Calculated properties

compound & system & method & remark & energy of the substitutional Pt above the most stable state of Pt there [eV] & energy of the pair of substitutional Pt and a vacancy on Cu sites above the most stable state of Pt there [eV] \\
\hline
diffusion of Pt along the coincidence interface between Cu(111) and N-terminated TiN(111) & coincidence-site match of 4:3 surface cells, θ = 30°, TiN strain -2.4%, -2.4% & r2SCAN meta-GGA & this method missed its lab check; an idealized interface & 0.00 & 0.24 \\